Simulation summary

When BaMnO$_4$ (P2$_1$2$_1$2$_1$, No. 19) is calculated with r2SCAN+U, the average atomic basin volume of barium from Bader analysis is 23.3 Å3, the average atomic basin volume of manganese from Bader analysis is 7.3 Å3 and the average atomic basin volume of oxygen from Bader analysis is 15.2 Å3. We ran r²SCAN on VRh6Zn (P4/mmm) and found that its average atomic basin volume of vanadium from Bader analysis is 8.9 Å3, its average atomic basin volume of rhodium from Bader analysis is 14.8 Å3 and its average atomic basin volume of zinc from Bader analysis is 10.6 Å3. When Ba$_5$P$_3$ (P6$_3$/mcm, No. 193) is calculated with r2SCAN+rVV10, the average atomic basin volume of barium from Bader analysis is 30.5 Å3 and the average atomic basin volume of phosphorus from Bader analysis is 39.9 Å3. We ran r2SCAN+U+rVV10 on LiMn$_5$I$_{12}$ (C2/m, No. 12) and found that its average atomic basin volume of lithium from Bader analysis is 4.0 Å3, its average atomic basin volume of manganese from Bader analysis is 13.3 Å3 and its average atomic basin volume of iodine from Bader analysis is 44.2 Å3. We ran r²SCAN on ordered YGa$_{0.2}$Al$_{0.8}$ (P4/mmm, No. 123) and found that its average atomic basin volume of yttrium from Bader analysis is 17.6 Å3, its average atomic basin volume of gallium from Bader analysis is 28.3 Å3 and its average atomic basin volume of aluminum from Bader analysis is 29.0 Å3. When Fr$_2$LiYbBr$_6$ (Fm$\bar{3}$m, No. 225) is calculated with r2SCAN+rVV10, the average atomic basin volume of francium from Bader analysis is 41.5 Å3, the average atomic basin volume of lithium from Bader analysis is 4.0 Å3, the average atomic basin volume of ytterbium from Bader analysis is 14.5 Å3 and the average atomic basin volume of bromine from Bader analysis is 38.0 Å3. We ran r2SCAN+rVV10 on Ba3TeSe2 (P-3m1) and found that its average atomic basin volume of barium from Bader analysis is 29.0 Å3, its average atomic basin volume of tellurium from Bader analysis is 53.6 Å3 and its average atomic basin volume of selenium from Bader analysis is 44.7 Å3. When BaGa$_4$O$_7$ (C2/c, No. 15) is calculated with r²SCAN, the average atomic basin volume of barium from Bader analysis is 25.4 Å3, the average atomic basin volume of gallium from Bader analysis is 9.0 Å3 and the average atomic basin volume of oxygen from Bader analysis is 16.9 Å3. When SrCoN3 (C2/m) is calculated with r²SCAN, the average atomic basin volume of strontium from Bader analysis is 19.0 Å3, the average atomic basin volume of cobalt from Bader analysis is 15.6 Å3 and the average atomic basin volume of nitrogen from Bader analysis is 16.0 Å3. When HfRuGa$_2$ (P2$_1$/m, No. 11) is calculated with r²SCAN, the average atomic basin volume of hafnium from Bader analysis is 14.4 Å3, the average atomic basin volume of ruthenium from Bader analysis is 19.6 Å3 and the average atomic basin volume of gallium from Bader analysis is 15.4 Å3. We ran r²SCAN on Hf$_3$Ti$_2$Al$_3$ (P6$_3$/mcm, No. 193) and found that its average atomic basin volume of hafnium from Bader analysis is 18.8 Å3, its average atomic basin volume of titanium from Bader analysis is 12.9 Å3 and its average atomic basin volume of aluminum from Bader analysis is 22.4 Å3. When KLiSnBr$_6$ (P$\bar{3}$1c, No. 163) is calculated with r2SCAN+rVV10, the average atomic basin volume of potassium from Bader analysis is 21.9 Å3, the average atomic basin volume of lithium from Bader analysis is 3.8 Å3, the average atomic basin volume of tin from Bader analysis is 14.6 Å3 and the average atomic basin volume of bromine from Bader analysis is 40.3 Å3.